Task: estimate the PBEsol result for Si: silicon with 1 B and 1 F added, and 3 Si removed, in charge state −1, structure 16afdf.
Answer: E − E_start -0.71 eV

Task: estimate the r2SCAN meta-GGA result for HfO2: monoclinic HfO2 with 1 Al and 1 H added, and 1 Hf and 2 O removed, structure feac23.
Answer: E − E_start -0.16 eV